DFT results

r²SCAN, for the best-conducting or the mean polarisation gives Ca2GaSiC6 (P-6m2) an energy of the first plasmon for the polarisation of highest conductivity or averaged over polarisations of 8.63 eV.
r²SCAN, for the best-conducting or the mean polarisation predicts that Pt$_2$BiSb (P$\bar{6}$m2) has an energy of the first plasmon for the polarisation of highest conductivity or averaged over polarisations of 15.07 eV.
r²SCAN, for the best-conducting or the mean polarisation predicts that MgInSn$_4$ (Pmmm) has an energy of the first plasmon for the polarisation of highest conductivity or averaged over polarisations of 12.96 eV.
r²SCAN, for the best-conducting or the mean polarisation predicts that TlPm$_2$I$_2$ (R$\bar{3}$m) (wavelength: 530, thickness: 10) (remark: above a zero of ε1 at 0.49 eV that is too damped to count) has an energy of the first plasmon for the polarisation of highest conductivity or averaged over polarisations of 14.99 eV.
PBE, for the best-conducting or the mean polarisation gives Li$_2$BaBi$_2$ (I4/mmm) (wavelength: 633, thickness: 10) an energy of the first plasmon for the polarisation of highest conductivity or averaged over polarisations of 1.76 eV.
r²SCAN, for the best-conducting or the mean polarisation predicts that D022 tantalum trialuminide (I4/mmm) has an energy of the first plasmon for the polarisation of highest conductivity or averaged over polarisations of 18.04 eV.
r²SCAN, for the best-conducting or the mean polarisation gives CaScO$_2$ (R$\bar{3}$m) (wavelength: 633, thickness: 10) an energy of the first plasmon for the polarisation of highest conductivity or averaged over polarisations of 2.84 eV.
r²SCAN+rVV10, for the best-conducting or the mean polarisation gives HfTiNCl$_2$ (P3m1) an energy of the first plasmon for the polarisation of highest conductivity or averaged over polarisations of 2.74 eV.